First-principles data

| Crystal | Case | Theory | Remark | O 1s binding energy shift without final-state effects, relative to the O average in the defect-free film [eV] | Change in the atom's initial-state O 1s binding energy on introducing the defect [eV] |
|---|---|---|---|---|---|
| a-InGaZnO (In:Ga:Zn = 1:3:2) | O atom (bonded to 2 Ga and 1 Zn; 2.57 Å from the defect) at an O vacancy holding one H (charge +1; as H on metal; the missing O was bonded to 2 In, 1 Ga and 1 Zn; nearest metals Ga at 1.7 Å, In at 2.1 Å, In at 2.6 Å, Zn at 2.6 Å and Ga at 3.7 Å) | DFT-r2SCAN | not checked against measurements; a learned potential made the glass; without the cell's charged background, about 0.2 eV higher per unit of positive charge; with the core hole its sign may differ | -0.11 | 0.28 |
| a-InGaZnO (In:Ga:Zn = 2:1:2) | O atom (bonded to 2 Ga and 1 Zn; to 1 In and 2 Ga without the defect; 3.18 Å from the defect) at an O vacancy holding one H (charge -1; as H on metal; the missing O was bonded to 2 In and 2 Zn; nearest metals In at 2.2 Å, In at 2.2 Å, Zn at 2.5 Å, Zn at 2.9 Å and Zn at 3.0 Å) | DFT-r2SCAN | not checked against measurements; a learned potential made the glass; it may ionize in a larger cell; metals trap two of the electrons, and in HSE06 such forms are almost never as stable as charge +1; includes a lasting rearrangement of the glass; without the cell's charged background, about 0.2 eV higher per unit of positive charge; with the core hole its sign may differ | -0.52 | -0.53 |
| InGaZnO4 quenched into the amorphous state at 270 K ps⁻¹ | O atom (bonded to 1 In and 2 Ga; 2.26 Å from the defect) at an O vacancy (charge +2; the missing O was bonded to 3 In and 1 Ga; nearest metals In at 2.2 Å, In at 2.3 Å, Ga at 2.3 Å, In at 2.7 Å and In at 3.4 Å) | DFT-r2SCAN | not checked against measurements; a learned potential made the glass; the structure isn't a minimum in HSE06; without the cell's charged background, about 0.2 eV higher per unit of positive charge; with the core hole its sign may differ | 0.63 | 0.33 |
| a-InGaZnO (In:Ga:Zn = 4:1:1) | O atom (bonded to 3 In; 3.98 Å from the defect) at interstitial H (charge -1; as a hydroxyl; nearest metals In at 2.4 Å, In at 2.4 Å, In at 2.5 Å, In at 2.9 Å and Ga at 3.0 Å) | DFT-r2SCAN | not checked against measurements; a learned potential made the glass; metals trap two of the electrons, and in HSE06 such forms are almost never as stable as charge +1; includes a lasting rearrangement of the glass; without the cell's charged background, about 0.2 eV higher per unit of positive charge; with the core hole its sign may differ | -0.51 | -0.05 |